alpha-quartz SiO2 [P3221], Al on Si's site next to interstitial H, charge -1, spin 1/2, about C1 symmetry, nucleus: O with 2 Si at 1.61 to 1.62 Å, 2.45 Å from the atom with the most spin | r2SCAN on HSE06 geometries (remark: this charge is never the stable one; in a test radical the isotropic part was over 25% off the all-electron value) | isotropic hyperfine parameter a for ¹⁷O -14.3 MHz | anisotropic ¹⁷O hyperfine coupling constant b (A∥ = a + 2b) -3.94 MHz
m-HfO2, substitutional Ti impurity at the Hf site, charge -1, spin 1/2, about C1 symmetry, nucleus: O with 2 Hf at 2.02 to 2.04 Å and 1 Ti at 2.06 Å, 2.06 Å from the atom with the most spin | PBEsol on HSE06 geometries | isotropic hyperfine parameter a for ¹⁷O 2.62 MHz | anisotropic ¹⁷O hyperfine coupling constant b (A∥ = a + 2b) -1.05 MHz | electric quadrupole interaction constant eQV_zz/h of O-17 0.49 MHz | ∫(ρ↑ − ρ↓) dV over the atom's Voronoi cell 0.001 electrons
θ-Al2O3 [C2/m], O vacancy, charge +1, spin 1/2, on the O site with 3 Al at a mean 1.83 Å, about Cs symmetry, nucleus: O with 4 Al at 1.84 to 1.99 Å, 4.19 Å from the atom with the most spin | r2SCAN on HSE06 geometries (remark: this charge is never the stable one; in a test radical the isotropic part was over 25% off the all-electron value) | isotropic hyperfine parameter a for ¹⁷O -24.3 MHz | anisotropic ¹⁷O hyperfine coupling constant b (A∥ = a + 2b) -3.64 MHz
InGaZnO4 [P2/m], Zn vacancy complexed with a substitutional N impurity at the O site, Ga and Zn ordered in rows, charge -2, spin 1/2, on the O site with 2 Ga and 2 Zn at a mean 2.03 Å, about Cs symmetry, nucleus: O with 1 Ga at 2.06 Å and 3 In at 2.18 to 2.20 Å, 2.79 Å from the atom with the most spin, mean of 2 alike | DD-PBE0 on HSE06 geometries | isotropic hyperfine parameter a for ¹⁷O -8.95 MHz | anisotropic ¹⁷O hyperfine coupling constant b (A∥ = a + 2b) -3.99 MHz | electric quadrupole interaction constant eQV_zz/h of O-17 -0.71 MHz | ∫(ρ↑ − ρ↓) dV over the atom's Voronoi cell 0.021 electrons